crystal; symmetry; system; functional; remark; result
BaHfRuAs₂; I4̄m2, #119; -; optB86b-vdW; -; DOS near EF (about ±0.2 eV) 0.538 states/eV per atom
Li3BiTe4; Cmmm; -; TM; -; DOS near EF (about ±0.2 eV) 0.197 states/eV per atom
Sc₂AuAl; P4/mmm, #123; -; PBEsol; -; "DOS near EF (about ±0.2 eV) 0.659 states/eV per atom; mean Fermi velocity ⟨vF⟩ 3.394 10⁵ m/s; Drude plasma energy ħω_p averaged over directions 3.939 eV; Drude ħω_p (ab-plane component) 3.694 eV; c-axis unscreened plasma energy 4.388 eV; orientation-averaged ρλ product 15.04 10⁻¹⁶ Ω m²"
Ti₄RhCu; Cmmm, #65; -; r2SCAN+SOC; -; DOS near EF (about ±0.2 eV) 0.506 states/eV per atom
V₃Fe; Pm3̄n, #223; -2.25% biaxial strain in the (001) plane, other dimensions held; AM05; -; "DOS near EF (about ±0.2 eV) 0.763 states/eV per atom; E_strain 23.75 meV atom⁻¹; mean biaxial stress (tension positive) -14.50 GPa"
ScAgZnAl; F4̄3m, #216; +3% biaxial strain in the (001) plane, other dimensions held; PBEsol; doubtful: the average over energy may be far from the value at the Fermi level itself, and can even change the other way; DOS near EF (about ±0.2 eV) 0.324 states/eV per atom
Zr₄CB₃; P2/m, #10; -; LDA; -; DOS near EF (about ±0.2 eV) 0.434 states/eV per atom
Ca3Cd2Sb4; C2/m; -; LDA; -; DOS near EF (about ±0.2 eV) 0.196 states/eV per atom